First-principles data

RPBE on r²SCAN geometries gives substitutional Rh on the Nb site in amorphous NbN (averaged over the different sites) (remark: not checked against measurements; a learned potential made the glass; some hops end in hardly any well; sites were chosen for an easy hop of the host's atom) an energy barrier for hopping into an adjacent Nb vacancy of 0.78 eV and an activation energy of the vacancy hop relative to that of Nb itself (difference in barriers minus vacancy binding) of -0.53 eV.